Computed values

Q: What does Boltzmann equation in PET-MAD, on a structure that the potential relaxed and DFT didn't give for wurtzite magnesium telluride [P6_3mc] (temperature: 300)?
A: The wave-like tunneling fraction of κL at room temperature from the Boltzmann transport equation with a machine learning potential is 0.29 %, the four-phonon scattering fraction for heat-carrying phonons at room temperature (BTE, MLIP) is 21.1 %, the phonon MFP at 50% of cumulative κL at room temperature from the Boltzmann transport equation with an MLIP is 157.7 nm, the phonon thermal conductivity along a at room temperature from the BTE with MLIP force constants is 12.88 W/mK, the MLIP-BTE κl ∥ b at room temperature is 12.88 W/mK and the c-axis lattice thermal conductivity at room temperature from the Boltzmann transport equation with a machine-learned potential is 16.61 W/mK.

Q: What does Boltzmann equation in PET-OMat, on a structure that the potential relaxed and DFT didn't give for Ba3P2O8 [R-3m] (temperature: 300)?
A: The wave-like tunneling fraction of κL at room temperature from the Boltzmann transport equation with a machine learning potential is 19.53 %, the four-phonon scattering fraction for heat-carrying phonons at room temperature (BTE, MLIP) is 17.1 %, the phonon MFP at 50% of cumulative κL at room temperature from the Boltzmann transport equation with an MLIP is 6.5 nm, the phonon thermal conductivity along a at room temperature from the BTE with MLIP force constants is 1.24 W/mK, the MLIP-BTE κl ∥ b at room temperature is 1.24 W/mK and the c-axis lattice thermal conductivity at room temperature from the Boltzmann transport equation with a machine-learned potential is 1.64 W/mK.

Task: estimate the Boltzmann equation in PET-MAD, on a structure that the potential relaxed and DFT didn't result for Sc3GaO6 [Ia-3] (temperature: 300).
Answer: wave-like tunneling fraction of κL at room temperature from the Boltzmann transport equation with a machine learning potential 18.01 %, four-phonon scattering fraction for heat-carrying phonons at room temperature (BTE, MLIP) 3.2 %, phonon MFP at 50% of cumulative κL at room temperature from the Boltzmann transport equation with an MLIP 30.6 nm, phonon thermal conductivity along a at room temperature from the BTE with MLIP force constants 5.98 W/mK, MLIP-BTE κl ∥ b at room temperature 5.98 W/mK and c-axis lattice thermal conductivity at room temperature from the Boltzmann transport equation with a machine-learned potential 5.98 W/mK

Q: What does Boltzmann equation in PET-MAD, on a structure that the potential relaxed and DFT didn't give for zinc silicon arsenide [I-42d] (temperature: 300)?
A: The wave-like tunneling fraction of κL at room temperature from the Boltzmann transport equation with a machine learning potential is 0.72 %, the four-phonon scattering fraction for heat-carrying phonons at room temperature (BTE, MLIP) is 10.3 %, the phonon MFP at 50% of cumulative κL at room temperature from the Boltzmann transport equation with an MLIP is 252.5 nm, the phonon thermal conductivity along a at room temperature from the BTE with MLIP force constants is 25.20 W/mK, the MLIP-BTE κl ∥ b at room temperature is 25.20 W/mK and the c-axis lattice thermal conductivity at room temperature from the Boltzmann transport equation with a machine-learned potential is 23.02 W/mK.
When it is measured, the thermal conductivity is 14 W/(m K) (298 K).

Task: estimate the Boltzmann equation in PET-MAD, on a structure that the potential relaxed and DFT didn't result for magnesium silicon nitride [Pna2_1] (temperature: 300).
Answer: wave-like tunneling fraction of κL at room temperature from the Boltzmann transport equation with a machine learning potential 1.00 %, four-phonon scattering fraction for heat-carrying phonons at room temperature (BTE, MLIP) 2.0 %, phonon MFP at 50% of cumulative κL at room temperature from the Boltzmann transport equation with an MLIP 179.7 nm, phonon thermal conductivity along a at room temperature from the BTE with MLIP force constants 46.27 W/mK, MLIP-BTE κl ∥ b at room temperature 49.75 W/mK and c-axis lattice thermal conductivity at room temperature from the Boltzmann transport equation with a machine-learned potential 49.44 W/mK

Task: estimate the Boltzmann equation in PET-MAD, on a structure that the potential relaxed and DFT didn't result for gallium arsenate [I4_1md] (temperature: 300).
Answer: wave-like tunneling fraction of κL at room temperature from the Boltzmann transport equation with a machine learning potential 4.05 %, four-phonon scattering fraction for heat-carrying phonons at room temperature (BTE, MLIP) 5.6 %, phonon MFP at 50% of cumulative κL at room temperature from the Boltzmann transport equation with an MLIP 35.8 nm, phonon thermal conductivity along a at room temperature from the BTE with MLIP force constants 12.10 W/mK, MLIP-BTE κl ∥ b at room temperature 12.10 W/mK and c-axis lattice thermal conductivity at room temperature from the Boltzmann transport equation with a machine-learned potential 21.38 W/mK

Q: What does Boltzmann equation in PET-OMat, on a structure that the potential relaxed and DFT didn't give for Pt2Nd2O7 [Fd-3m] (temperature: 300)?
A: The wave-like tunneling fraction of κL at room temperature from the Boltzmann transport equation with a machine learning potential is 4.97 %, the four-phonon scattering fraction for heat-carrying phonons at room temperature (BTE, MLIP) is 11.7 %, the phonon MFP at 50% of cumulative κL at room temperature from the Boltzmann transport equation with an MLIP is 73.0 nm, the phonon thermal conductivity along a at room temperature from the BTE with MLIP force constants is 9.68 W/mK, the MLIP-BTE κl ∥ b at room temperature is 9.68 W/mK and the c-axis lattice thermal conductivity at room temperature from the Boltzmann transport equation with a machine-learned potential is 9.68 W/mK.

Q: What does Boltzmann equation in PET-MAD, on a structure that the potential relaxed and DFT didn't give for Cd2Ge2AsP3 [C2] (temperature: 300)?
A: The wave-like tunneling fraction of κL at room temperature from the Boltzmann transport equation with a machine learning potential is 0.51 %, the four-phonon scattering fraction for heat-carrying phonons at room temperature (BTE, MLIP) is 9.5 %, the phonon MFP at 50% of cumulative κL at room temperature from the Boltzmann transport equation with an MLIP is 263.3 nm, the phonon thermal conductivity along a at room temperature from the BTE with MLIP force constants is 10.08 W/mK, the MLIP-BTE κl ∥ b at room temperature is 9.87 W/mK and the c-axis lattice thermal conductivity at room temperature from the Boltzmann transport equation with a machine-learned potential is 10.52 W/mK.

Q: What does Boltzmann equation in PET-MAD, on a structure that the potential relaxed and DFT didn't give for zinc sulfide [F-43m] (temperature: 300)?
A: The wave-like tunneling fraction of κL at room temperature from the Boltzmann transport equation with a machine learning potential is 1.19 %, the four-phonon scattering fraction for heat-carrying phonons at room temperature (BTE, MLIP) is 23.4 %, the phonon MFP at 50% of cumulative κL at room temperature from the Boltzmann transport equation with an MLIP is 411.7 nm, the phonon thermal conductivity along a at room temperature from the BTE with MLIP force constants is 44.33 W/mK, the MLIP-BTE κl ∥ b at room temperature is 44.33 W/mK and the c-axis lattice thermal conductivity at room temperature from the Boltzmann transport equation with a machine-learned potential is 44.33 W/mK.
Experimentally, it has a thermal conductivity of 27 W/(m K) (m-ZnS grade) and a thermal conductivity of 0.26 W/(cm K), or 26 W/(m K) (zincblende, 300 K).

Q: What does Boltzmann equation in PET-MAD, on a structure that the potential relaxed and DFT didn't give for magnesium cobaltite [Fd-3m] (temperature: 300)?
A: The wave-like tunneling fraction of κL at room temperature from the Boltzmann transport equation with a machine learning potential is 1.49 %, the four-phonon scattering fraction for heat-carrying phonons at room temperature (BTE, MLIP) is 2.1 %, the phonon MFP at 50% of cumulative κL at room temperature from the Boltzmann transport equation with an MLIP is 205.3 nm, the phonon thermal conductivity along a at room temperature from the BTE with MLIP force constants is 73.68 W/mK, the MLIP-BTE κl ∥ b at room temperature is 73.68 W/mK and the c-axis lattice thermal conductivity at room temperature from the Boltzmann transport equation with a machine-learned potential is 73.68 W/mK.

Task: estimate the Boltzmann equation in PET-MAD, on a structure that the potential relaxed and DFT didn't result for gallium nitride [P6_3mc] (temperature: 300, grain: 20).
Answer: wave-like tunneling fraction of κL at room temperature from the Boltzmann transport equation with a machine learning potential 0.07 %, four-phonon scattering fraction for heat-carrying phonons at room temperature (BTE, MLIP) 6.6 %, phonon MFP at 50% of cumulative κL at room temperature from the Boltzmann transport equation with an MLIP 324.6 nm, phonon thermal conductivity along a at room temperature from the BTE with MLIP force constants 213.18 W/mK, MLIP-BTE κl ∥ b at room temperature 213.18 W/mK and c-axis lattice thermal conductivity at room temperature from the Boltzmann transport equation with a machine-learned potential 213.10 W/mK
As measured, GaN (wurtzite, P63mc) has a thermal conductivity of 215 W/(m K) (in the basal plane, low defect density, natural isotopes) and a thermal conductivity of 225 W/(m K) (along c, low defect density, natural isotopes).

Task: estimate the Boltzmann equation in PET-MAD, on a structure that the potential relaxed and DFT didn't result for In2PdS4 [I4/m] (temperature: 300).
Answer: wave-like tunneling fraction of κL at room temperature from the Boltzmann transport equation with a machine learning potential 1.16 %, four-phonon scattering fraction for heat-carrying phonons at room temperature (BTE, MLIP) 11.3 %, phonon MFP at 50% of cumulative κL at room temperature from the Boltzmann transport equation with an MLIP 64.9 nm, phonon thermal conductivity along a at room temperature from the BTE with MLIP force constants 7.05 W/mK, MLIP-BTE κl ∥ b at room temperature 7.05 W/mK and c-axis lattice thermal conductivity at room temperature from the Boltzmann transport equation with a machine-learned potential 7.64 W/mK